First-principles data

RPBE//rev-vdW-DF2 gives cyclo[CH2CH2CH2CH2CH2CH] adsorbed on Mo/N-terminated β-Mo2N(001) (remark: the same calculation in rev-vdW-DF2 missed its lab check) an E_form using CH4 gas and H2 gas as references of 5.74 eV.

HISS predicts that an O vacancy near the interface of amorphous Al2O3 on amorphous InGa3Zn2O8 (5.0 Å into the amorphous InGa3Zn2O8 from interface 1, at a site bonded to 2 Ga + 2 Zn, Fermi level at the VBM of amorphous InGa3Zn2O8, against O2 molecules) (remark: one site in one model; includes a wider rearrangement of the stack; not checked against measurements) has a defect formation energy in charge state +1 of 0.97 eV and a defect formation energy in charge state 0 of 3.61 eV.